Simulation summary

TASK run on Si vacancy close to the Si(001)/SiO2 interface in model no. 3, 4.8 Å into the Si from interface 2, at a site bonded to 4 Si (remark: one site in one model; one charge is only metastable; a nearby site is lower; a lower state of another sort isn't counted; not converged with the cell's size; the same calculation in HSE06 missed its lab check) finished: transition level above valence band of Si (+2/+1) = -0.38 eV, transition level above valence band of Si (+1/0) = -0.16 eV